Computed values

Compound; Case; Functional; Remark; Result
amorphous GaZnO_x (Ga/Zn = 2/1); O atom (bonded to 1 Ga and 2 Zn at 1.82 to 1.98 Å), defect-free, melt-quenched sample 3; HSE06 on r2SCAN geometries; "such values missed their lab check; a learned potential made the glass"; quadrupole coupling C_Q of ¹⁷O 4.98 MHz
a-InGaZnO (In:Ga:Zn = 4:2:3); "O atom (bonded to 1 In, 1 Ga and 1 Zn; 3.16 Å from the defect) at an O vacancy (charge 0; the missing O was bonded to 2 In and 2 Zn; nearest metals Zn at 1.8 Å, In at 1.9 Å, Zn at 2.1 Å, In at 2.4 Å and Ga at 3.4 Å)"; HSE06 on r2SCAN geometries; "such values missed their lab check; a learned potential made the glass; the sign means little, as η is near 1"; quadrupole coupling C_Q of ¹⁷O 5.03 MHz
amorphous InGaO_x (In/Ga = 2/1); "O atom (bonded to 2 In and 2 Ga; 3.94 Å from the defect) at interstitial H (charge -1; as H on metal; nearest metals In at 1.7 Å, Ga at 2.6 Å, In at 2.8 Å, In at 3.0 Å and In at 3.4 Å)"; LAK on r2SCAN geometries; "such values missed their lab check; a learned potential made the glass; usually not the lowest form at this charge; includes a lasting rearrangement of the glass; the sign means little, as η is near 1"; quadrupole coupling C_Q of ¹⁷O -1.70 MHz
Ga2O3 with an amorphous structure; O atom (bonded to 3 Ga at 1.86 to 1.89 Å), defect-free, melt-quenched sample 8; DFT (r2SCAN); "such values missed their lab check; a learned potential made the glass"; "quadrupole coupling C_Q of ¹⁷O 5.70 MHz; field-gradient asymmetry η 0.37"
amorphous InGaO_x (In/Ga = 1/2); "O atom (bonded to 1 In and 2 Ga; 2.63 Å from the defect) at interstitial H (charge -1; as a hydroxyl; nearest metals Ga at 2.5 Å, Ga at 2.5 Å, Ga at 2.5 Å, Ga at 2.6 Å and In at 2.8 Å)"; DFT (r2SCAN); "such values missed their lab check; a learned potential made the glass; metals trap two of the electrons, and in HSE06 such forms are almost never as stable as charge +1; includes a lasting rearrangement of the glass"; "quadrupole coupling C_Q of ¹⁷O 3.68 MHz; field-gradient asymmetry η 0.39"
amorphous InGaO_x (In/Ga = 1/5); "O atom (bonded to 1 In and 2 Ga; 3.06 Å from the defect) at interstitial H (charge +1; as a hydroxyl; nearest metals Ga at 2.3 Å, Ga at 2.5 Å, Ga at 2.6 Å, Ga at 2.7 Å and Ga at 2.9 Å)"; LAK on r2SCAN geometries; "such values missed their lab check; a learned potential made the glass"; quadrupole coupling C_Q of ¹⁷O 5.49 MHz
amorphous GaZnO_x (Ga/Zn = 5/1); "O atom (bonded to 3 Ga; 2.89 Å from the defect) at an O vacancy (charge 0; the missing O was bonded to 3 Ga; nearest metals Ga at 1.4 Å, Ga at 1.6 Å, Ga at 2.6 Å, Ga at 3.3 Å and Ga at 3.3 Å)"; DFT (r2SCAN); "such values missed their lab check; a learned potential made the glass; includes a lasting rearrangement of the glass"; "quadrupole coupling C_Q of ¹⁷O 6.12 MHz; field-gradient asymmetry η 0.26"
amorphous InZnO_x (In/Zn = 2/1); O atom (bonded to 3 In and 1 Zn at 2.09 to 2.20 Å), defect-free, melt-quenched sample 3; HSE06 on r2SCAN geometries; "such values missed their lab check; a learned potential made the glass"; quadrupole coupling C_Q of ¹⁷O 3.51 MHz
amorphous InZnO_x (In/Zn = 1/3); O atom (bonded to 1 In and 3 Zn at 1.97 to 2.17 Å), defect-free, melt-quenched sample 7; DFT (r2SCAN); "such values missed their lab check; a learned potential made the glass"; "quadrupole coupling C_Q of ¹⁷O -3.79 MHz; field-gradient asymmetry η 0.53"
amorphous In-Ga-Zn oxide (In:Ga:Zn = 5:1:3); "O atom (bonded to 2 In and 1 Zn; to 2 In and 2 Zn without the defect; 2.33 Å from the defect) at an O vacancy holding one H (charge -1; as H on metal; the missing O was bonded to 4 In; nearest metals In at 1.7 Å, In at 1.8 Å, In at 2.2 Å, In at 2.4 Å and Zn at 3.2 Å)"; DFT (r2SCAN); "such values missed their lab check; a learned potential made the glass; it may ionize in a larger cell; metals trap two of the electrons, and in HSE06 such forms are almost never as stable as charge +1"; "quadrupole coupling C_Q of ¹⁷O 4.73 MHz; field-gradient asymmetry η 0.42"
a-InGaZnO (In:Ga:Zn = 1:4:1); O atom (bonded to 1 In, 1 Ga and 1 Zn at 1.78 to 2.09 Å), defect-free, melt-quenched sample 5; DFT (r2SCAN); "such values missed their lab check; a learned potential made the glass"; "quadrupole coupling C_Q of ¹⁷O -4.52 MHz; field-gradient asymmetry η 0.48"
amorphous In-Zn oxide (In:Zn = 5:1); "O atom (bonded to 3 In; 3.16 Å from the defect) at an O vacancy (charge 0; the missing O was bonded to 3 In; nearest metals In at 1.6 Å, In at 1.7 Å, In at 2.0 Å and In at 3.8 Å)"; HSE06 on r2SCAN geometries; "such values missed their lab check; a learned potential made the glass"; quadrupole coupling C_Q of ¹⁷O 6.19 MHz
a-InGaZnO (In:Ga:Zn = 1:1:2); O atom (bonded to 1 In, 1 Ga and 2 Zn at 1.87 to 2.16 Å), defect-free, melt-quenched sample 8; DFT (r2SCAN); "such values missed their lab check; a learned potential made the glass; the sign means little, as η is near 1"; "quadrupole coupling C_Q of ¹⁷O 3.09 MHz; field-gradient asymmetry η 0.92"
amorphous InGaO_x (In/Ga = 1/1); "O atom (bonded to 2 In and 2 Ga; 3.83 Å from the defect) at an O vacancy (charge 0; the missing O was bonded to 2 In and 2 Ga; nearest metals In at 2.0 Å, Ga at 2.0 Å, Ga at 2.4 Å, In at 2.9 Å and In at 3.4 Å)"; HSE06 on r2SCAN geometries; "such values missed their lab check; a learned potential made the glass"; quadrupole coupling C_Q of ¹⁷O -3.34 MHz
amorphous In-Ga-Zn oxide (In:Ga:Zn = 3:2:1); "O atom (bonded to 2 In, 1 Ga and 1 Zn; 3.65 Å from the defect) at an O vacancy (charge +2; the missing O was bonded to 2 In, 1 Ga and 1 Zn; nearest metals Ga at 2.0 Å, In at 2.1 Å, Zn at 2.2 Å, In at 2.2 Å and In at 3.4 Å)"; DFT (r2SCAN); "such values missed their lab check; a learned potential made the glass"; "quadrupole coupling C_Q of ¹⁷O -3.02 MHz; field-gradient asymmetry η 0.78"
amorphous InGaZnO4 of low density (5.53 g/cm³); "O atom (bonded to 2 In, 1 Ga and 1 Zn; 3.79 Å from the defect) at interstitial H (charge +1; as a hydroxyl; nearest metals In at 2.5 Å, In at 2.6 Å, Ga at 2.9 Å, In at 3.2 Å and In at 3.5 Å)"; LAK on r2SCAN geometries; "such values missed their lab check; a learned potential made the glass"; quadrupole coupling C_Q of ¹⁷O 1.80 MHz
amorphous In-Ga-Zn oxide (In:Ga:Zn = 3:1:1); O atom (bonded to 2 In, 1 Ga and 1 Zn at 1.95 to 2.22 Å), defect-free, quenched sample 8; DFT (r2SCAN); "such values missed their lab check; a learned potential made the glass"; "quadrupole coupling C_Q of ¹⁷O -2.41 MHz; field-gradient asymmetry η 0.28"
a-InGaZnO (In:Ga:Zn = 1:2:1); "O atom (bonded to 2 In, 1 Ga and 1 Zn; 3.71 Å from the defect) at an O vacancy holding one H (charge -1; as H on metal; the missing O was bonded to 1 In, 1 Ga and 1 Zn; nearest metals Zn at 1.7 Å, Ga at 1.9 Å, In at 2.6 Å, Ga at 3.0 Å and Ga at 3.4 Å)"; HSE06 on r2SCAN geometries; "such values missed their lab check; a learned potential made the glass; it may ionize in a larger cell; metals trap two of the electrons, and in HSE06 such forms are almost never as stable as charge +1"; quadrupole coupling C_Q of ¹⁷O 4.17 MHz
amorphous Ga-Zn oxide (Ga:Zn = 1:1); "O atom (bonded to 2 Ga and 1 Zn; 4.00 Å from the defect) at interstitial H (charge -1; as a hydroxyl; nearest metals Zn at 2.4 Å, Zn at 2.5 Å, Ga at 2.6 Å, Zn at 2.7 Å and Ga at 2.9 Å)"; DFT (r2SCAN); "such values missed their lab check; a learned potential made the glass; metals trap two of the electrons"; "quadrupole coupling C_Q of ¹⁷O 4.85 MHz; field-gradient asymmetry η 0.39"
a-InGaZnO (In:Ga:Zn = 2:3:1); "O atom (bonded to 1 In and 3 Ga; 3.67 Å from the defect) at an O vacancy (charge +2; the missing O was bonded to 2 In, 1 Ga and 1 Zn; nearest metals In at 2.1 Å, Ga at 2.2 Å, In at 2.3 Å, Zn at 2.6 Å and In at 3.2 Å)"; DFT (r2SCAN); "such values missed their lab check; a learned potential made the glass"; "quadrupole coupling C_Q of ¹⁷O 1.99 MHz; field-gradient asymmetry η 0.66"
a-InGaZnO (In:Ga:Zn = 2:1:3); "O atom (bonded to 1 In, 1 Ga and 2 Zn; 2.62 Å from the defect) at interstitial H (charge -1; as H on metal; nearest metals Zn at 1.6 Å, Zn at 1.7 Å, Zn at 2.8 Å, Zn at 2.8 Å and Ga at 3.0 Å)"; DFT (r2SCAN); "such values missed their lab check; a learned potential made the glass; usually not the lowest form at this charge"; "quadrupole coupling C_Q of ¹⁷O 1.93 MHz; field-gradient asymmetry η 0.65"
amorphous GaZnO_x (Ga/Zn = 1/2); "O atom (bonded to 1 Ga and 2 Zn; 2.51 Å from the defect) at interstitial H (charge -1; as a hydroxyl; nearest metals Zn at 2.5 Å, Zn at 2.6 Å, Ga at 2.7 Å, Zn at 2.7 Å and Ga at 2.7 Å)"; HSE06 on r2SCAN geometries; "such values missed their lab check; a learned potential made the glass; metals trap two of the electrons, and in HSE06 such forms are almost never as stable as charge +1; includes a lasting rearrangement of the glass"; quadrupole coupling C_Q of ¹⁷O 4.68 MHz
amorphous In-Ga oxide (In:Ga = 3:1); "O atom (bonded to 2 In and 1 Ga; 3.18 Å from the defect) at interstitial H (charge +1; as a hydroxyl; nearest metals In at 2.4 Å, In at 2.6 Å, Ga at 2.8 Å, In at 2.8 Å and In at 3.0 Å)"; LAK on r2SCAN geometries; "such values missed their lab check; a learned potential made the glass; includes a lasting rearrangement of the glass"; quadrupole coupling C_Q of ¹⁷O 3.85 MHz
amorphous InZnO_x (In/Zn = 1/2); "O atom (bonded to 1 In and 3 Zn; 3.43 Å from the defect) at interstitial H (charge -1; as a hydroxyl; nearest metals Zn at 2.4 Å, Zn at 2.4 Å, In at 2.6 Å, In at 2.7 Å and Zn at 2.7 Å)"; HSE06 on r2SCAN geometries; "such values missed their lab check; a learned potential made the glass; it may ionize in a larger cell; metals trap two of the electrons, and in HSE06 such forms are almost never as stable as charge +1; includes a lasting rearrangement of the glass"; quadrupole coupling C_Q of ¹⁷O 2.12 MHz